Computed values

The (010) facet of orthorhombic Ba₂Si₃Ge (space group Imm2, orthorhombic) (7.1 Å film) was studied in PBE (remark: doubtful: it includes the strain energy of another functional's geometry), where its surface formation energy equals 0.72 J m-2.
monoclinic Sc₂GaPO₇ (space group Cm, monoclinic) was studied in LDA (remark: doubtful: the cell and its end members may not have kept one structure), where its enthalpy of mixing ΔH_mix from the R3m end members Ga₃PO₇ and Sc₃PO₇ equals -23.98 meV atom⁻¹.
A neutral native Ge interstitial in hexagonal FeGe (36-atom cell) was studied in PBE (remark: doubtful), where its total spin magnetic moment of the cell equals 23.58 μB.
Within PBEsol, the (112̄0) facet of hexagonal CuBi (space group P6₃/mmc, hexagonal) (6.5 Å film) is found to have a density of states within about 0.2 eV of the Fermi energy of 0.556 states/eV per atom.
Within r2SCAN, the neutral Ag vacancy in orthorhombic Na₃Ag₂Cl₅ (space group Immm, orthorhombic) (30-atom cell) (remark: doubtful) is found to have a total spin magnetic moment of the cell of 0.998 μB.
orthorhombic In₅N₂P₃ (space group Imm2, orthorhombic) was studied in PBEsol, where its Hill shear modulus equals 36.69 GPa and its E_VRH equals 95.83 GPa.
Within RPBE, Ge substituting for In in monoclinic CuInF₄ (space group C2/m, monoclinic) (1 in 5) (remark: doubtful: it includes the strain energy of another functional's geometry) is found to have a substitution energy E_sub of 0.46 eV.
The (100) facet of tetragonal VCoNiSi₆ (space group I4mm, tetragonal) (7.2 Å film) was studied in r2SCAN, where its work function φ equals 4.67 eV.
Within r2SCAN, the (100) facet of orthorhombic CoFe (space group Cmmm, orthorhombic) (8.3 Å film) (remark: doubtful: it includes the strain energy of another functional's geometry) is found to have a surface formation energy of 2.72 J m-2.
The (010) facet of orthorhombic Na₂CuO₂ (space group Immm, orthorhombic) (9.1 Å film) was studied in RPBE, where its density of states within about 0.2 eV of the Fermi energy equals 0.675 states/eV per atom and its maximum atom-resolved spin moment equals 0.000 μB.
Within LAK, the neutral Al vacancy (site 5 of 6) in monoclinic Al₆PAs₂Sb₃ (space group Pm, monoclinic) (48-atom cell) is found to have a calculated largest spacing between adjacent energy levels near the Fermi level of 0.670 eV and a calculated HOMO-LUMO energy gap ΔEHL of 0.000 eV.
Within PET-OMat-S (machine-learned potential), orthorhombic PdNiSi₂ (space group Pmn2₁, orthorhombic) is found to have an E_form of -0.45 eV/atom.
Ag substituting for Hg (next to 4 Te) in monoclinic Cd₃Hg₂Se₂Te₃ (space group Cm, monoclinic) (1 in 6) was studied in WC, where its calculated HOMO-LUMO energy gap ΔEHL equals 0.000 eV.
Within PBEsol, the (112̄0) facet of hexagonal TiClF (space group P6₃/mmc, hexagonal) (4.0 Å film) (remark: doubtful) is found to have a work function φ of 3.90 eV.
Within vdW-DF-C09, the (100) facet of monoclinic AgIn (space group C2/m, monoclinic) (4.9 Å film) is found to have a work function φ of 4.03 eV.
Within PET-OMAD-S+D3(BJ) (machine-learned potential), a 2D form of monoclinic W₃S₄Se₂ (space group Cm, monoclinic) (1 layer) is found to have an E_form of -0.71 eV/atom.
Within RPBE+D3, Sb substituting for Mg (next to 1 S and 3 Te) in trigonal Mg₃S₂Te (space group P3m1, trigonal) (1 in 12) (remark: doubtful: the moment doesn't fit the electron count, so bands are partly filled on this k-mesh) is found to have a total spin magnetic moment of the cell of 0.662 μB and a maximum atom-resolved spin moment of 0.170 μB.
Within PBE0@PBE, a 2D form of InSe is found to have a calculated electronic band gap of 3.16 eV.
Within PBE, the neutral Zr vacancy in cubic Ba₂ZrTiO₆ (space group Fm3̄m, cubic) (40-atom cell) (remark: doubtful: the moment doesn't fit the electron count, so bands are partly filled on this k-mesh) is found to have a total spin magnetic moment of the cell of 3.334 μB and a maximum atom-resolved spin moment of 0.324 μB.
Within PBE, trigonal GeSi₉C₂ (space group P3m1, trigonal) is found to have an E_form of 0.34 eV/atom.
Within r2SCAN+rVV10, rhombohedral MoSTe (space group R3m, rhombohedral) is found to have an E_form of -0.62 eV/atom.
Within PBEsol, the (110) surface of MnFePtNi (space group P4mm) (11.4 Å film) is found to have a work function φ of 4.74 eV.
Within PBE, orthorhombic TiRu₃O₈ (space group Immm, orthorhombic) is found to have a unit cell dimension a of 5.909 Å, a b-axis length of 6.604 Å, a c-axis lattice parameter of 6.604 Å, a ρ_calc of 6.174 g/cm^3, a mean nearest-neighbour (NN) spacing of 1.944 Å and a mean interatomic distance between ruthenium and its 6 nearest neighbouring atoms of 1.981 Å.
Substitutional Co in cubic Ni (space group Fm3̄m, cubic) (1 in 27) was studied in PBEsol (remark: doubtful), where its total spin magnetic moment of the cell equals 18.39 μB.